Ag3BiS3 (R3c), holes by r²SCAN+SOC (remark: The undoped crystal's own electrons and holes change the coefficient by 10 μV/K or more up to 10¹⁸ per cm³ at 900 K, and the second set's often at heavier doping and lower temperature too. Those values hang on the gap, and on giving electrons and holes the same relaxation time. r2SCAN usually makes a gap too narrow. HSE06 gives these bands a gap of 1.28 eV) -> 300 K Seebeck coefficient when doped to 1e+18 carriers per cubic centimeter 410 μV K⁻¹, 300 K Seebeck coefficient when doped to 1e+19 carriers per cubic centimeter 219 μV K⁻¹, 300 K Seebeck coefficient when doped to 1e+20 carriers per cubic centimeter 73 μV K⁻¹
ordered Ba0.5Ca0.5Te (R-3m), electrons by r²SCAN+SOC -> 300 K Seebeck coefficient when doped to 1e+18 carriers per cubic centimeter -488 μV K⁻¹, 300 K Seebeck coefficient when doped to 1e+19 carriers per cubic centimeter -293 μV K⁻¹, 300 K Seebeck coefficient when doped to 1e+20 carriers per cubic centimeter -120 μV K⁻¹, 300 K Seebeck coefficient when doped to 1e+21 carriers per cubic centimeter -30 μV K⁻¹
AgMg2AlS4 (I-42m), holes by HSE06+SOC -> 300 K Seebeck coefficient when doped to 1e+18 carriers per cubic centimeter 701 μV K⁻¹, 300 K Seebeck coefficient when doped to 1e+19 carriers per cubic centimeter 503 μV K⁻¹, 300 K Seebeck coefficient when doped to 1e+20 carriers per cubic centimeter 308 μV K⁻¹, 300 K Seebeck coefficient when doped to 1e+21 carriers per cubic centimeter 134 μV K⁻¹
Ca2O4Sn (Cmce), holes by r²SCAN+SOC -> 300 K Seebeck coefficient when doped to 1e+18 carriers per cubic centimeter 787 μV K⁻¹, 300 K Seebeck coefficient when doped to 1e+19 carriers per cubic centimeter 589 μV K⁻¹, 300 K Seebeck coefficient when doped to 1e+20 carriers per cubic centimeter 391 μV K⁻¹, 300 K Seebeck coefficient when doped to 1e+21 carriers per cubic centimeter 197 μV K⁻¹
ZnC4N2H4I2 (P2_1/m), electrons by r²SCAN+SOC -> 300 K Seebeck coefficient when doped to 1e+18 carriers per cubic centimeter -677 μV K⁻¹, 300 K Seebeck coefficient when doped to 1e+19 carriers per cubic centimeter -479 μV K⁻¹, 300 K Seebeck coefficient when doped to 1e+20 carriers per cubic centimeter -284 μV K⁻¹, 300 K Seebeck coefficient when doped to 1e+21 carriers per cubic centimeter -102 μV K⁻¹
Tl2P2S6 (Immm), electrons by r²SCAN+SOC -> 300 K Seebeck coefficient when doped to 1e+18 carriers per cubic centimeter -609 μV K⁻¹, 300 K Seebeck coefficient when doped to 1e+19 carriers per cubic centimeter -412 μV K⁻¹, 300 K Seebeck coefficient when doped to 1e+20 carriers per cubic centimeter -221 μV K⁻¹, 300 K Seebeck coefficient when doped to 1e+21 carriers per cubic centimeter -58 μV K⁻¹
B6GaO18ScSr6 (R-3), electrons by r²SCAN+SOC (remark: The electrons are so heavy that they may hop rather than move in bands, which the calculation assumes) -> 300 K Seebeck coefficient when doped to 1e+18 carriers per cubic centimeter -792 μV K⁻¹, 300 K Seebeck coefficient when doped to 1e+19 carriers per cubic centimeter -594 μV K⁻¹, 300 K Seebeck coefficient when doped to 1e+20 carriers per cubic centimeter -395 μV K⁻¹, 300 K Seebeck coefficient when doped to 1e+21 carriers per cubic centimeter -190 μV K⁻¹
Ba2Cu2TeSF2 (P4mm), holes by r²SCAN+SOC -> 300 K Seebeck coefficient when doped to 1e+18 carriers per cubic centimeter 523 μV K⁻¹, 300 K Seebeck coefficient when doped to 1e+19 carriers per cubic centimeter 326 μV K⁻¹, 300 K Seebeck coefficient when doped to 1e+20 carriers per cubic centimeter 140 μV K⁻¹, 300 K Seebeck coefficient when doped to 1e+21 carriers per cubic centimeter 58 μV K⁻¹
monoclinic CsHO4S, holes by HSE06+SOC (remark: The holes are so heavy that they may hop rather than move in bands, which the calculation assumes) -> 300 K Seebeck coefficient when doped to 1e+18 carriers per cubic centimeter 794 μV K⁻¹, 300 K Seebeck coefficient when doped to 1e+19 carriers per cubic centimeter 595 μV K⁻¹, 300 K Seebeck coefficient when doped to 1e+20 carriers per cubic centimeter 397 μV K⁻¹, 300 K Seebeck coefficient when doped to 1e+21 carriers per cubic centimeter 200 μV K⁻¹
Ge2K2O7Zr (C2/c), electrons by r²SCAN+SOC -> 300 K Seebeck coefficient when doped to 1e+18 carriers per cubic centimeter -407 μV K⁻¹, 300 K Seebeck coefficient when doped to 1e+19 carriers per cubic centimeter -216 μV K⁻¹, 300 K Seebeck coefficient when doped to 1e+20 carriers per cubic centimeter -72 μV K⁻¹, 300 K Seebeck coefficient when doped to 1e+21 carriers per cubic centimeter -41 μV K⁻¹
Rh2O3(II)-type Al2O3, holes by HSE06+SOC -> 300 K Seebeck coefficient when doped to 1e+18 carriers per cubic centimeter 618 μV K⁻¹, 300 K Seebeck coefficient when doped to 1e+19 carriers per cubic centimeter 422 μV K⁻¹, 300 K Seebeck coefficient when doped to 1e+20 carriers per cubic centimeter 237 μV K⁻¹, 300 K Seebeck coefficient when doped to 1e+21 carriers per cubic centimeter 115 μV K⁻¹
C10H18CaO5 (P-1), holes by r²SCAN+SOC (remark: The holes are so heavy that they may hop rather than move in bands, which the calculation assumes) -> 300 K Seebeck coefficient when doped to 1e+18 carriers per cubic centimeter 834 μV K⁻¹, 300 K Seebeck coefficient when doped to 1e+19 carriers per cubic centimeter 636 μV K⁻¹, 300 K Seebeck coefficient when doped to 1e+20 carriers per cubic centimeter 438 μV K⁻¹, 300 K Seebeck coefficient when doped to 1e+21 carriers per cubic centimeter 243 μV K⁻¹
BeCsO4P (Pnma), holes by HSE06+SOC -> 300 K Seebeck coefficient when doped to 1e+18 carriers per cubic centimeter 650 μV K⁻¹, 300 K Seebeck coefficient when doped to 1e+19 carriers per cubic centimeter 452 μV K⁻¹, 300 K Seebeck coefficient when doped to 1e+20 carriers per cubic centimeter 254 μV K⁻¹, 300 K Seebeck coefficient when doped to 1e+21 carriers per cubic centimeter 71 μV K⁻¹
Mg3MoO6 (R3), holes by r²SCAN+SOC -> 300 K Seebeck coefficient when doped to 1e+18 carriers per cubic centimeter 701 μV K⁻¹, 300 K Seebeck coefficient when doped to 1e+19 carriers per cubic centimeter 504 μV K⁻¹, 300 K Seebeck coefficient when doped to 1e+20 carriers per cubic centimeter 314 μV K⁻¹, 300 K Seebeck coefficient when doped to 1e+21 carriers per cubic centimeter 161 μV K⁻¹
Cs2Cd(SeO3)2 (R-3m), electrons by HSE06+SOC -> 300 K Seebeck coefficient when doped to 1e+18 carriers per cubic centimeter -462 μV K⁻¹, 300 K Seebeck coefficient when doped to 1e+19 carriers per cubic centimeter -268 μV K⁻¹, 300 K Seebeck coefficient when doped to 1e+20 carriers per cubic centimeter -103 μV K⁻¹, 300 K Seebeck coefficient when doped to 1e+21 carriers per cubic centimeter -17 μV K⁻¹
Ag3P11 (Cm), holes by HSE06+SOC -> 300 K Seebeck coefficient when doped to 1e+18 carriers per cubic centimeter 380 μV K⁻¹, 300 K Seebeck coefficient when doped to 1e+19 carriers per cubic centimeter 192 μV K⁻¹, 300 K Seebeck coefficient when doped to 1e+20 carriers per cubic centimeter 59 μV K⁻¹, 300 K Seebeck coefficient when doped to 1e+21 carriers per cubic centimeter 25 μV K⁻¹
ordered Sr3Sb0.5P1.5 (P2_1/m), holes by HSE06+SOC -> 300 K Seebeck coefficient when doped to 1e+18 carriers per cubic centimeter 580 μV K⁻¹, 300 K Seebeck coefficient when doped to 1e+19 carriers per cubic centimeter 382 μV K⁻¹, 300 K Seebeck coefficient when doped to 1e+20 carriers per cubic centimeter 186 μV K⁻¹, 300 K Seebeck coefficient when doped to 1e+21 carriers per cubic centimeter 6 μV K⁻¹
BaZr(BO3)2 (R-3c), electrons by HSE06+SOC -> 300 K Seebeck coefficient when doped to 1e+18 carriers per cubic centimeter -545 μV K⁻¹, 300 K Seebeck coefficient when doped to 1e+19 carriers per cubic centimeter -348 μV K⁻¹, 300 K Seebeck coefficient when doped to 1e+20 carriers per cubic centimeter -164 μV K⁻¹, 300 K Seebeck coefficient when doped to 1e+21 carriers per cubic centimeter -46 μV K⁻¹
ZnMoN2 (P63/mmc), holes by r²SCAN+SOC (remark: The undoped crystal's own electrons and holes change the coefficient by 10 μV/K or more up to 10¹⁹ per cm³ at 600 K and up to 10¹⁹ at 900 K, and the second set's often at heavier doping and lower temperature too. Those values, of which some even have their sign reversed, hang on the gap, and on giving electrons and holes the same relaxation time. r2SCAN usually makes a gap too narrow. HSE06 gives these bands a gap of 0.98 eV) -> 300 K Seebeck coefficient when doped to 1e+18 carriers per cubic centimeter 459 μV K⁻¹, 300 K Seebeck coefficient when doped to 1e+19 carriers per cubic centimeter 264 μV K⁻¹, 300 K Seebeck coefficient when doped to 1e+20 carriers per cubic centimeter 99 μV K⁻¹, 300 K Seebeck coefficient when doped to 1e+21 carriers per cubic centimeter 22 μV K⁻¹
KMgP (P4/nmm), electrons by r²SCAN+SOC -> 300 K Seebeck coefficient when doped to 1e+18 carriers per cubic centimeter -312 μV K⁻¹, 300 K Seebeck coefficient when doped to 1e+19 carriers per cubic centimeter -135 μV K⁻¹, 300 K Seebeck coefficient when doped to 1e+20 carriers per cubic centimeter -52 μV K⁻¹
Bi7O18Ta3 (P1), holes by hybrid DFT (HSE06) (remark: The holes are so heavy that they may hop rather than move in bands, which the calculation assumes) -> 300 K Seebeck coefficient when doped to 1e+18 carriers per cubic centimeter 652 μV K⁻¹, 300 K Seebeck coefficient when doped to 1e+19 carriers per cubic centimeter 454 μV K⁻¹, 300 K Seebeck coefficient when doped to 1e+20 carriers per cubic centimeter 254 μV K⁻¹, 300 K Seebeck coefficient when doped to 1e+21 carriers per cubic centimeter 38 μV K⁻¹
CrK3MnO8 (R3m), electrons by r²SCAN+SOC (remark: The undoped crystal's own electrons and holes change the coefficient by 10 μV/K or more up to 10¹⁸ per cm³ at 600 K and up to 10²⁰ at 900 K, and the second set's often at heavier doping and lower temperature too. Those values, of which some even have their sign reversed, hang on the gap, and on giving electrons and holes the same relaxation time. r2SCAN usually makes a gap too narrow. HSE06 gives these bands a gap of 2.05 eV; The electrons are so heavy that they may hop rather than move in bands, which the calculation assumes) -> 300 K Seebeck coefficient when doped to 1e+18 carriers per cubic centimeter -830 μV K⁻¹, 300 K Seebeck coefficient when doped to 1e+19 carriers per cubic centimeter -632 μV K⁻¹, 300 K Seebeck coefficient when doped to 1e+20 carriers per cubic centimeter -433 μV K⁻¹, 300 K Seebeck coefficient when doped to 1e+21 carriers per cubic centimeter -232 μV K⁻¹
α-SSn (Pnma), holes by HSE06+SOC -> 300 K Seebeck coefficient when doped to 1e+18 carriers per cubic centimeter 510 μV K⁻¹, 300 K Seebeck coefficient when doped to 1e+19 carriers per cubic centimeter 313 μV K⁻¹, 300 K Seebeck coefficient when doped to 1e+20 carriers per cubic centimeter 134 μV K⁻¹, 300 K Seebeck coefficient when doped to 1e+21 carriers per cubic centimeter 33 μV K⁻¹
AgBi2CuO2Se2 (P-4m2), electrons by r²SCAN+SOC (remark: The undoped crystal's own electrons and holes change the coefficient by 10 μV/K or more up to 10¹⁸ per cm³ at 600 K and up to 10¹⁹ at 900 K, and the second set's often at heavier doping and lower temperature too. Those values hang on the gap, and on giving electrons and holes the same relaxation time. r2SCAN usually makes a gap too narrow. HSE06 gives these bands a gap of 0.83 eV) -> 300 K Seebeck coefficient when doped to 1e+18 carriers per cubic centimeter -303 μV K⁻¹, 300 K Seebeck coefficient when doped to 1e+19 carriers per cubic centimeter -138 μV K⁻¹, 300 K Seebeck coefficient when doped to 1e+20 carriers per cubic centimeter -61 μV K⁻¹